| compound | space group | system | theory | result |
|---|---|---|---|---|
| BaSrRhGe | R3m | hafnium incorporated on the strontium sublattice, sublattice concentration 1/7 | r²SCAN | length of lattice vector a 4.347 Å; cell length c 25.65 Å; mean dopant-site bond length (CN = 6) 2.746 Å; relative change in volume per atom -0.732 % |
| TiCoNi4Al4 | P1 | neutral vacancy on the nickel sublattice (next to 6 Al and 2 Ti), 30 atoms per supercell, pure elements as reference | PET-OMat-S (machine-learned potential) | defect formation enthalpy ΔH_f 1.28 eV |
| SrY2Al9 | R-3m | zirconium incorporated on the strontium sublattice, sublattice concentration 1/4 | r²SCAN | length of lattice vector a 5.619 Å; cell length c 26.38 Å; mean dopant-site bond length (CN = 20) 3.471 Å; relative change in volume per atom -1.104 % |
| BaSn2Te3 | Pmc2_1 | (110) face, 8.2 Å thick layer | r²SCAN | conduction band minimum below the vacuum level 3.24 eV |
| NbAu2 | P6/mmm | tungsten incorporated on the niobium sublattice, sublattice concentration 1/9 | vdW-DF2 | density of states within about 0.4 eV of the Fermi energy 0.476 states/eV per atom |
| ZrSn3S8 | Cm | - | HSE06+D3(BJ) | computed bandgap 1.10 eV |
| BaSc2S3 | P-3m1 | (11-20) face, 5.7 Å thick layer | r²SCAN | density of states within about 0.2 eV of the Fermi energy 0.442 states/eV per atom |
| Sr3In4Al2 | C2/m | (010) surface, 7.3 Å film | HISS | computed bandgap 0.00 eV |
| ZrNiSi | Imm2 | niobium incorporated on the zirconium sublattice (site 1 of 2), sublattice concentration 1/8 | r²SCAN | density of states within about 0.4 eV of the Fermi energy 0.534 states/eV per atom |
| Al2S2Se | I4_1md | - | WC | reciprocal of the direction-averaged inverse hole effective mass 1.849 m_0 |
| Ti2WMoC4 | R3m | (11-20) face, 6.1 Å thick layer | LDA | density of states within about 0.2 eV of the Fermi energy 0.438 states/eV per atom |
| MgAuIn | F-43m | (110) face, 11.4 Å thick layer | r²SCAN+SOC | E_vac − E_F 4.11 eV |
| VRuAg2 | P4/nmm | (101) face, 8.6 Å thick layer | GGA-PBEsol | specific surface energy 2.01 J m-2 |
| Na16Ba6N | Im-3m | - | GGA-PBEsol | density of states within about 0.4 eV of the Fermi energy 0.808 states/eV per atom |
| Zr4Mo4SiGe3 | Pm | - | MACE-MPA-0 (machine-learned potential) | isotropic aggregate V_S 3.456 km/s; Debye temperature derived from elastic moduli 441.7 K |
| VIrCoAl | F-43m | (110) face, 4.2 Å thick layer | GGA-PBEsol | net magnetic moment μ 0.00 μB per atom |